First-principles data

## hydrogen-terminated germanium (100) 2×1 surface with one hydrogen atom on every dimer atom, ordered monolayer of the alkene C8H3F5 (Ge-H* + R-CH=CH2 → Ge-CH2CH2R*, R = pentafluorophenyl), Γ = 3.13 molecules nm⁻², 2/cell
rev-vdW-DF2 results
avg. no. of bonds to substrate: 1 per molecule
mean bonding distance between carbon in the molecule and germanium in the surface: 2.00 angstrom

## aqueous-phase H2O2 oxidation of the Si-H bond in SiH2(OH)-H, 3 additional explicit water molecules, 1 M etchant, stepwise oxidation
ωB97M-V/SMD//B3LYP-D4 results
remark: this method missed its lab check; the change with temperature is unreliable
free energy of activation ΔG_act (80 °C, max. rise from reactants or any prior minimum): 126.5 kJ mol⁻¹
log10 of the Eyring rate constant per bond (s⁻¹) at 80 °C and 1 M etchant: -5.8